Simulation summary

* Ti2CuAl (space group Pmmm), (110) surface, 9.3 Å film: PBEsol calculated band gap 0.0 eV
* In3Na5O4 (space group Pmm2), In-site Pb (3-fold site), 16.7% Pb-doped: PBE unit-cell parameter a 3.726 Å, unit-cell parameter b 7.237 Å, lattice parameter c 8.586 Å, ⟨d⟩ from the doped site to its 2 NNs 2.457 Å, ΔV/V (per-atom volumes) 2.919 %